DFT results

crystal; space group; case; functional; result; expt.
orthorhombic Sm2MgGe2; Cmmm; elements: metals; r²SCAN; ΔE for the lowest-energy site swap of two unlike atoms 2.20 eV; -
hexagonal CuReN2; P-6m2; -; r²SCAN; "shear modulus μ 116 GPa; Young's modulus E 305 GPa"; -
hexagonal SrAl2C2; P63/mmc; -; r²SCAN; bulk modulus B 121 GPa; -
hexagonal Sc2W3N6; P63/mcm; -; r²SCAN; E_form -1.3 eV per atom; -
trigonal gallium orthovanadate (GaVO4); P3121; -; r²SCAN+U; volume per atom 15 Å³ per atom; -
rhombohedral Hf3WMo(PO4)6; R3; -; r²SCANh; "maximum atomic magnetic moment μ_max 1.64 Bohr magnetons; saturation magnetic polarisation Js 0.00 T; FM stabilisation energy against the most favourable competing order -64 meV per magnetic atom"; -
Ta4Co8Ga3Al; P4/mmm; -; r²SCAN; bulk modulus B 217 GPa; -
rhombohedral SrLaScSiO6; R3; -; HSE06; theoretical minimum direct band gap 5.90 eV; -
4H-InN; P63mc; -; r²SCAN; "density 6.86 g/cm3; formation energy with respect to competing phases 7 meV atom⁻¹; energy of cohesion 3.69 eV per atom"; "InN (hexagonal, P63mc): density 6.88 g/cm³ (298 K); InN (wurtzite, P63mc): cohesive energy 3.99 eV per atom"
ZnSCl2; C2; gap: HSE06, wavelength: 589, thickness: 500; r²SCAN with independent particles and HSE06's gap, at long wavelengths; "n(0) (IPA) 1.73; independent-particle birefringence Δn in the long-wavelength limit 0.118"; -
InAl3P4; P63mc; Si on P's site; the study of a defect (r²SCAN, against HSE06's band edges, with one trapped carrier's self-interaction removed); defect formation energy for a midgap Fermi level, minimized over the allowed atomic chemical potentials 1.42 eV; -
trigonal NaBa4C12H8; P3m1; -; r²SCAN+rVV10; E_form -0.3 eV per atom; -